DFT results

crystal & system & theory & remark & net charge on that O (Bader partitioning) [e] \\
\hline
interstitial O in amorphous InGaZnO4 (cooled at 3 K/ps) & charge -1, with O bonded to Ga at 1.91 Å, Zn at 2.00 Å, Zn at 2.04 Å & r2SCAN & a learned potential made the glass & -0.95 \\